* cubic perovskite lanthanum scandate (space group Pm$\bar{3}$m, #221): PBEsol formation energy -3.44 eV per atom
* monoclinic Nb2WCN2 (space group Pm, No. 6): PBEsol formation energy -0.78 eV per atom
* trigonal silver platinum fluoride Ag$_{2}$PtF$_{6}$ (space group P$\bar{3}$m1, #164): PBE formation energy -1.20 eV per atom
* monoclinic Mg$_{5}$ZnS$_{5}$Se (space group P2, #3): PET-OMAD-S (machine-learned potential) formation energy -1.28 eV per atom
* trigonal Bi$_{6}$TeSe$_{5}$ (space group P3m1, #156): PET-OMat-S (machine-learned potential) (remark: doubtful: it includes the strain energy of another functional's geometry) formation energy -0.27 eV per atom
* K2NiF4-type calcium orthogermanate: PBEsol formation energy -2.56 eV per atom
* LiBiTi2O6 (space group R3): r2SCAN (remark: doubtful: it includes the strain energy of another functional's geometry) formation energy -2.67 eV per atom
* monoclinic Ir-Ni-Cd compound Ir$_{3}$Ni$_{3}$Cd$_{8}$ (space group C2/m, #12): SevenNet-0 (machine-learned potential) formation energy 0.14 eV per atom